Calculated properties

[r²SCAN] rhombohedral Cu3Ba2 [R-3m, No. 166]: mean atomic volume = 29 Å³ per atom